{"compound": "KNaLi2Ti2Cr2Se8", "space_group": "C2/m", "method": "HSE06", "magnetic moment [Bohr magnetons per atom]": 0.50}